Task: estimate the DFT (PBEsol) result for the (001) surface of SrHN (space group Cmcm) (10.8 Å film).
Answer: surface energy 0.3 J m-2

Q: What does r2SCAN meta-GGA give for the (100) surface of Ag8Sb (space group I4/mmm) (4.3 Å film)?
A: The surface energy is 1.0 J m-2.